crystal; system; functional; remark; result
clean TiN (100) facet; "reaction BuCN → C5H8N* + H* (by C-H scission, with the H going to the surface's N; BuCN = pentanenitrile), in-plane cell area 1.16 nm²"; r²SCAN+rVV10; -; interatomic distance across the newly formed H–N bond in the relaxed product 1.02 Å
(3 NH2 + 1 NH3) per 4 top Al atoms on AlN(0001); reaction AcOH → C2H3O2* + H* (AcOH = acetic acid), in-plane cell area 1.00 nm²; r²SCAN+rVV10; the polar slab has an unscreened field; interatomic distance across the newly formed H–N bond in the relaxed product 1.05 Å
amorphous Si3N4 with 4.3 NH2 and 4.3 NH per nm²; reaction Hhfac → C5HO2F6* + H* (Hhfac = hexafluoroacetylacetone (enol)), 1.16 nm² cell; r²SCAN+rVV10; "its edge-sharing tetrahedra may be unusually reactive; one patch of a glass that a learned potential made; the slab has a lower form"; interatomic distance across the newly formed H–N bond in the relaxed product 1.04 Å
OH-terminated amorphous Al2O3 (7.2 OH nm⁻²); reaction O-H* + Mo(NtBu)2(NMe2)2 → O-Mo(NtBu)(NHtBu)(NMe2)2* (Mo(NtBu)2(NMe2)2 = bis(tert-butylimido)bis(dimethylamido)molybdenum), in-plane cell area 2.22 nm²; r²SCAN+rVV10; "one patch of a glass that a learned potential made; the product is barely a minimum; the slab has a lower form"; "interatomic distance across the newly formed H–N bond in the relaxed product 1.11 Å; interatomic distance across the newly formed Mo–O bond in the relaxed product 2.06 Å"
clean W(110) surface; "reaction C4H10N* → C4H8 + NH2* at a full inhibitor layer of butylamine (bound by BuNH2 → C4H10N* + ½ H2; 6.1 per nm²), in-plane cell area 1.48 nm²"; r²SCAN+rVV10; -; interatomic distance across the newly formed H–N bond in the relaxed product 1.03 Å
SiO2(101) surface (α-cristobalite) bearing 4.9 OH/nm² as single silanols; reaction O-H* + Mo(NtBu)2(NMe2)2 → O-Mo(NtBu)(NHtBu)(NMe2)2* (addition across a double bond), in-plane supercell area 1.63 nm²; r²SCAN+rVV10; -; "interatomic distance of the newly created H-N bond in the reaction product 1.02 Å; interatomic distance of the newly created Mo-O bond in the reaction product 2.08 Å"
amorphous Si2N2O with 1.7 NH2, 3.4 OH and 3.4 NH per nm²; reaction GeH4 → GeH3* + H* (with the H going to the surface's N or O, opening one of the surface's Si-N bonds), 1.18 nm² cell; r²SCAN+rVV10; "its edge-sharing tetrahedra may be unusually reactive; one patch of a glass that a learned potential made; the slab has a lower form"; "interatomic distance across the newly formed H–N bond in the relaxed product 1.01 Å; interatomic distance across the newly formed Ge–Si bond in the relaxed product 2.38 Å"